First-principles data

SCAN+rVV10 predicts that Al3As2Sb in Imm2, No. 44 ((010) plane strained biaxially by +4.5%) has a theoretical electronic band gap of 1.14 eV. LDA gives NbV3Pd8 in C2/m, No. 12 a density of states within about 0.4 eV of the Fermi energy of 0.797 states/eV per atom. SCAN gives L12 Pt3Sn in Pm-3m, No. 221 ((111) plane strained biaxially by +0.5%) a density of states within about 0.2 eV of the Fermi energy of 0.295 states/eV per atom, an avg. Fermi velocity vF of 3.424 10⁵ m/s, a strain energy of 0.698 meV/atom and a ⟨σ∥⟩ (tension positive) of 1.443 GPa. rev-vdW-DF2 gives Nb6SnIr in Pm-3, No. 200 a ΔHf of -0.20 eV per atom. PBEsol predicts that ordered CdS0.5Se0.5 in I4_1/amd, No. 141 ((001) plane strained biaxially by -0.75%) has a density of states within about 0.2 eV of the Fermi energy of 0.231 states/eV per atom, a strain energy of 1.066 meV/atom and a ⟨σ∥⟩ (tension positive) of -1.124 GPa. r2SCAN gives Cs2ZnH4 in I4/mmm, No. 139 a theoretical density of 4.322 g/cm³, a mean NN distance of 2.171 Å, a unit-cell parameter a of 4.231 Å, a cell length c of 14.39 Å and a mean Zn-site bond distance (CN = 6) of 1.976 Å. r2SCAN+rVV10 gives HfMo2Se5Te in Cm, No. 8 a minimum optical phonon frequency ω_min at the Γ point (imaginary modes negative) of 55.24 cm^-1. HSE06 gives PtCd5 in Cmmm (on the lattice of PtAu5) a minimum optical phonon frequency ω_min at the Γ point (imaginary modes negative) of 93.57 cm^-1. mBEEF predicts that MnIrO3 in R-3 (remark: not the ground state) has a density of states within about 0.2 eV of the Fermi energy of 0.786 states/eV per atom and a maximum local spin moment of 4.154 μB. PBEsol predicts that Tl2TeCl2Br4 in I4/m, No. 87 has an electron band mass of 0.57 m_e. PBEsol gives Cs2TaNbO6 in Imm2 (remark: doubtful: it relaxed to a cell whose proportions differ from the given one's by over 8%) a minimum optical phonon frequency ω_min at the Γ point (imaginary modes negative) of 44.53 cm^-1, a relative permittivity εr (electronic contribution, averaged over directions) of 3.882 and a static refractive index n(0) averaged over directions of 1.970. WC predicts that Pt3InC in Pm-3m has a ΔHf of 0.22 eV per atom. HSE12 predicts that LaPtTe in P-6m2, No. 187 has a C13 of 60.51 GPa, a C33 of 103.2 GPa, a C44 of 49.37 GPa, a νH of 0.294, a longitudinal sound speed in the polycrystalline material of 3.916 km s⁻¹ and a transverse sound velocity vt of the polycrystalline aggregate of 2.113 km s⁻¹. r2SCAN predicts that KScTe2 in R-3m, No. 166 has a maximum zone-centre phonon frequency ω_max of the modelled cell of 239.0 cm^-1. LDA predicts that ordered InBr2.5Cl0.5 in P1, No. 1 has an electron band mass of 0.37 m_e. rVV10 predicts that TiMn2S6 in P-3m1, No. 164 has a net magnetic moment μ of 0.66 μB per atom.